Formula & Space group & System & Method & Theoretical band gap [eV] \\
\hline
monoclinic Mg$_2$ScPd$_2$ & C2/m & uniaxial [001] strain of +1.6%, laterally clamped & MS-B86bl & 0.00 \\